When an O atom (bonded to 1 In, 1 Ga and 2 Zn at 1.89 to 2.14 Å) in amorphous In-Ga-Zn oxide (In:Ga:Zn = 1:1:4) (defect-free, quenched sample 5) is calculated with HSE06 on r2SCAN geometries (remark: such values missed their lab check; a learned potential made the glass), the nuclear quadrupole coupling constant C_Q of ¹⁷O is 3.92 MHz.